DFT results

Formula, Space group, Functional, Remark, Result
YIrP₂, "I4̄m2, no. 119", r2SCAN meta-GGA, without LO-TO splitting, highest-frequency Γ mode without LO–TO splitting 373 cm⁻¹
Mg3Zn2STe4, Cm, DFT (PBEsol), -, E_f -0.74 eV atom⁻¹